- AuLa3GeSe7 (P6_3, No. 173): r2SCAN+rVV10 root-mean-square displacement of La along one axis at 298 K 0.091 Å, root-mean-square displacement of Au along one axis at 298 K 0.109 Å, root-mean-square displacement of Ge along one axis at 298 K 0.091 Å, root-mean-square displacement of Se along one axis at 298 K 0.095 Å
- BaAuS6 (P-1): r2SCAN+rVV10 root-mean-square displacement of Ba along one axis at 298 K 0.148 Å, root-mean-square displacement of Au along one axis at 298 K 0.113 Å, root-mean-square displacement of S along one axis at 298 K 0.132 Å
- AgBaTeF (P4/nmm, No. 129): r2SCAN+rVV10 root-mean-square displacement of Ag along one axis at 298 K 0.166 Å, root-mean-square displacement of Ba along one axis at 298 K 0.107 Å, root-mean-square displacement of Te along one axis at 298 K 0.118 Å, root-mean-square displacement of F along one axis at 298 K 0.120 Å
- LiSr2NH2 (Pnma): r2SCAN root-mean-square displacement of Li along one axis at 298 K 0.135 Å, root-mean-square displacement of Sr along one axis at 298 K 0.103 Å, root-mean-square displacement of N along one axis at 298 K 0.104 Å, root-mean-square displacement of H along one axis at 298 K 0.188 Å
- Fe2Cs3Br9 (P6_3/mmc, No. 194): r2SCAN+U+rVV10 root-mean-square displacement of Cs along one axis at 298 K 0.165 Å, root-mean-square displacement of Fe along one axis at 298 K 0.139 Å, root-mean-square displacement of Br along one axis at 298 K 0.153 Å
- IrSiS (P2_1/c, No. 14): r2SCAN root-mean-square displacement of Ir along one axis at 298 K 0.051 Å, root-mean-square displacement of Si along one axis at 298 K 0.061 Å, root-mean-square displacement of S along one axis at 298 K 0.061 Å
- Pu2Pd2In (P4/mbm): r2SCAN root-mean-square displacement of Pu along one axis at 298 K 0.095 Å, root-mean-square displacement of Pd along one axis at 298 K 0.108 Å, root-mean-square displacement of In along one axis at 298 K 0.107 Å
- Cu2Mg2Sr3P4 (P-3m1, No. 164): r2SCAN root-mean-square displacement of Sr along one axis at 298 K 0.088 Å, root-mean-square displacement of Mg along one axis at 298 K 0.089 Å, root-mean-square displacement of Cu along one axis at 298 K 0.096 Å, root-mean-square displacement of P along one axis at 298 K 0.083 Å
- NbO (Pm-3m): r2SCAN root-mean-square displacement of Nb along one axis at 298 K 0.055 Å, root-mean-square displacement of O along one axis at 298 K 0.065 Å
- PdFeSbO6 (P-31c, No. 163): r2SCAN+U root-mean-square displacement of Fe along one axis at 298 K 0.065 Å, root-mean-square displacement of Pd along one axis at 298 K 0.049 Å, root-mean-square displacement of Sb along one axis at 298 K 0.053 Å, root-mean-square displacement of O along one axis at 298 K 0.069 Å
- MgNi2TeO6 (P21/c): r2SCAN+U root-mean-square displacement of Mg along one axis at 298 K 0.116 Å, root-mean-square displacement of Ni along one axis at 298 K 0.071 Å, root-mean-square displacement of Te along one axis at 298 K 0.051 Å, root-mean-square displacement of O along one axis at 298 K 0.073 Å
- Y2Si4CN6 (P2_1/c, No. 14): r2SCAN root-mean-square displacement of Y along one axis at 298 K 0.073 Å, root-mean-square displacement of Si along one axis at 298 K 0.055 Å, root-mean-square displacement of C along one axis at 298 K 0.057 Å, root-mean-square displacement of N along one axis at 298 K 0.075 Å